First-principles data

A15 Nb3Si [Pm-3n], substitutional tin impurity at the silicon site, substitution level 1/8 by LDA => density of states within about 0.4 eV of the Fermi level 1.085 states/eV per atom
ordered Hf4.5Ti0.5In [P4/mmm], neutral hydrogen interstitial, 24-atom supercell by HSE06 => density of states within about 0.4 eV of the Fermi level 0.730 states/eV per atom
BiCa [P4/mmm], neutral vacant bismuth site, 32-atom supercell by LDA => density of states within about 0.4 eV of the Fermi level 0.402 states/eV per atom
Ta5WPt2 [P-4m2] by BEEF-vdW => density of states within about 0.4 eV of the Fermi level 1.008 states/eV per atom, energy of mixing from W3Pt and Ta3Pt in the Pm-3n structure -1.523 meV/atom
Mo2WNb3 [Cmmm] by r2SCAN+SOC => density of states within about 0.4 eV of the Fermi level 0.682 states/eV per atom
Ni13Ti3 [P-6m2], substitutional vanadium impurity at the titanium site (site 1 of 2), dopant: V, 16.7% by r2SCAN => density of states within about 0.4 eV of the Fermi level 0.796 states/eV per atom, spin polarisation near the Fermi level -46.70 %, net spin moment of the cell 5.481 μB, largest spin moment on one atom 0.912 μB
Ca3La3Sn4 [Amm2], Y substituting for La (site 1 of 2), 1 in 9 by PBEsol => density of states within about 0.4 eV of the Fermi level 0.653 states/eV per atom
Ti2WMoSe8 [Imm2] by SG4 => density of states within about 0.4 eV of the Fermi level 0.309 states/eV per atom
GaZn2PtSc4 [R-3m], neutral zinc-on-platinum antisite defect, 32-atom supercell by r2SCAN+SOC => density of states within about 0.4 eV of the Fermi level 0.523 states/eV per atom
Ni4CaB [P6/mmm] by PBEsol => density of states within about 0.4 eV of the Fermi level 0.921 states/eV per atom
Mo2W3Ta2 [C2/m], neutral vacant tantalum site, 28-atom supercell by r2SCAN+D3(BJ)-ATM+SOC => density of states within about 0.4 eV of the Fermi level 0.555 states/eV per atom
Pt2Ni3Sn4 [P3m1], neutral Sn-on-Pt antisite (8-fold site), 36-atom cell by HISS => density of states within about 0.4 eV of the Fermi level 0.321 states/eV per atom
In3RhCa2 [P63/mmc], neutral vacant calcium site, 36-atom supercell by BEEF-vdW => density of states within about 0.4 eV of the Fermi level 0.553 states/eV per atom
Ir3HfCa2 [P63/mmc], substitutional tungsten impurity at the hafnium site, dopant: W, 25% by r2SCAN => density of states within about 0.4 eV of the Fermi level 0.594 states/eV per atom
MnTaTi2 [P4/mmm], substitutional molybdenum impurity at the titanium site, substitution level 1/16 by r2SCAN+SOC => density of states within about 0.4 eV of the Fermi level 0.893 states/eV per atom
Ni3Pd3FeMn [P4mm] by PBEsol => density of states within about 0.4 eV of the Fermi level 0.764 states/eV per atom, spin polarisation near the Fermi level -27.34 %, largest spin moment on one atom 3.705 μB
YFePdSi2 [I-4m2] by r2SCAN => density of states within about 0.4 eV of the Fermi level 0.495 states/eV per atom
TiZr2Si2 [P4/mbm], substitutional scandium impurity at the titanium site, substitution level 1/6 by HSEsol => density of states within about 0.4 eV of the Fermi level 0.633 states/eV per atom
IrY4Se3 [Cmmm] by r2SCAN => density of states within about 0.4 eV of the Fermi level 0.591 states/eV per atom
AlIr3V2 [P4/mmm], substitutional zinc impurity at the aluminum site, substitution level 1/4 by r2SCAN+SOC => density of states within about 0.4 eV of the Fermi level 0.781 states/eV per atom
ordered Hf1.5Ti1.5WSi4 [Pm], substitutional gallium impurity at the silicon site (site 8 of 8), substitution level 1/16 by r2SCAN (remark: doubtful: the cells may differ in a second way, such as a distortion that only some of them made, so their differences needn't come from the stated change) => density of states within about 0.4 eV of the Fermi level 0.433 states/eV per atom
Ga3CuIr4 [I4/mmm], neutral copper-on-gallium antisite defect (8-fold site), 32-atom supercell by r2SCAN+D3(BJ)-ATM => density of states within about 0.4 eV of the Fermi level 0.481 states/eV per atom
ZrTiAs2Te2 [Imm2] by N12 => density of states within about 0.4 eV of the Fermi level 0.257 states/eV per atom
V2ScBaO8 [P-3m1], neutral interstitial barium, 36-atom supercell by EV93 => density of states within about 0.4 eV of the Fermi level 0.570 states/eV per atom, spin polarisation near the Fermi level -8.53 %, net spin moment of the cell 0.689 μB, largest spin moment on one atom 0.070 μB
Al2Ag3Sr [P6/mmm], substitutional indium impurity at the silver site, substitution level 1/18 by HSE06 => density of states within about 0.4 eV of the Fermi level 0.373 states/eV per atom
AlAuSc [P-62c], neutral vacant aluminum site, 36-atom supercell by optB88-vdW => density of states within about 0.4 eV of the Fermi level 0.493 states/eV per atom
Fe12Zr [Immm] by vdW-DF-C09 => density of states within about 0.4 eV of the Fermi level 1.110 states/eV per atom, spin polarisation near the Fermi level -1.92 %, largest spin moment on one atom 2.483 μB
Ti8C2N3 [C2/m], neutral vacant titanium site (next to 1 C and 3 N), 26-atom supercell by r2SCAN => density of states within about 0.4 eV of the Fermi level 0.462 states/eV per atom
GaCuPdIr [F-43m], neutral vacant palladium site, 32-atom supercell by PBEsol => density of states within about 0.4 eV of the Fermi level 0.468 states/eV per atom
Pd9ZrCa2 [P4/mmm], neutral interstitial zirconium, 24-atom supercell by HSE06 (remark: doubtful: the cell, or its vacuum, may be too small for this result) => density of states within about 0.4 eV of the Fermi level 0.275 states/eV per atom
IrTaSi [Pnma], substitutional bismuth impurity at the iridium site, substitution level 1/8 by HSE06 => density of states within about 0.4 eV of the Fermi level 0.283 states/eV per atom
PtRhMo3W3 [P-4m2] by r2SCAN => density of states within about 0.4 eV of the Fermi level 0.881 states/eV per atom